crystal & symmetry & system & theory & remark & specific surface energy [J m-2] \\
\hline
CoZn (101) & P4/mmm & - & r2SCAN meta-GGA & - & 1.59 \\
BeZnSb4 (112) & P4_1 & - & r2SCAN meta-GGA & may be polar & 0.56 \\
K4Tl4Al6Si6O24ClF (211) & P23 & - & r2SCAN meta-GGA & perhaps lowered by a distortion & 1.02 \\
MnCoAs (110) & F-43m & - & r2SCAN meta-GGA & - & 1.57 \\
Sc2SnS5 (201) & C2/m & - & r2SCAN meta-GGA & - & 0.37 \\
Zr6RuSi2 (0001) & P-62m & - & r2SCAN meta-GGA & - & 1.83 \\
Y4InN3 (10-13) & P6_3/mmc & - & r2SCAN meta-GGA & perhaps lowered by a distortion & 1.48 \\
Bi2OSe2 & C2/m & (100) surface & r²SCAN+rVV10 & - & 0.25 \\
VSi2 (001) & Fddd & - & r2SCAN meta-GGA & - & 2.13 \\
Y2Mg2Zn15 (10-11) & R-3m & - & r2SCAN meta-GGA & - & 1.20 \\
TlIn2I3 (11-21) & P-3m1 & - & r²SCAN+rVV10 & - & 0.25 \\
Fe8Co3Pt (100) & I4/mmm & - & r2SCAN meta-GGA & - & 2.46 \\
CrNiSb2 (02-21) & P-3m1 & - & r2SCAN meta-GGA & - & 0.90 \\
Pd6ThO8 (110) & Fm-3m & - & r2SCAN meta-GGA & may be polar & 1.27 \\
KNaNbOF5 (210) & Pna2_1 & - & r2SCAN meta-GGA & perhaps lowered by a distortion & 0.32 \\
Cs2TlP7 & Cm & (130) surface & r²SCAN+rVV10 & - & 0.28 \\